DFT results

We ran r2SCAN on monoclinic Nb4CoGa [#6] and found that its crystallographic density D_x is 8.58 g/cm³, its signed distance to the hull of all other phases (positive above) is 33 meV atom⁻¹, its atomization energy per atom is 5.75 eV per atom and its total DOS at the Fermi energy is 0.78 per eV per atom.
We ran r2SCAN on monoclinic Cd2V2O7 (cadmium pyrovanadate) [#12] and found that its crystallographic density D_x is 4.71 g/cm³, its signed distance to the hull of all other phases (positive above) is -41 meV atom⁻¹ and its atomization energy per atom is 5.02 eV per atom.